## β-Si3N4(0001) with surface densities of 6.0 nm⁻² for NH2 and 6.0 nm⁻² for NH, band of the antisymmetric Mo-F stretch of F bonded to Mo (mixed with the torsion of NH2 bonded to Si; the lower in wavenumber of 2 such; one mode per cell) at the reacting site after the step N-MoF5* + NH3 → N-MoF4(NH2)* + HF (earlier: MoF6 binds at N-H and loses F as HF; one surface proton had also moved), slab model with a cell area of 1.5 nm²
r2SCAN+rVV10 results
remark: the product may have lower forms; less sure, as it couples to atoms that were held
participation of the named motion in the band: 51 %

## α-cristobalite SiO2(101) surface with 4.9 single silanol groups per nm², band of the symmetric Ga-C stretch of CH3 bonded to Ga (mixed with the motion of the slab's own bonds; 2 modes per cell) at the reacting site after the step O-H* + GaMe3 → O-GaMe2* + CH4, slab model with a cell area of 1.6 nm²
r2SCAN+rVV10 results
remark: the product may have lower forms; less sure, as it couples to atoms that were held
participation of the named motion in the band: 42 %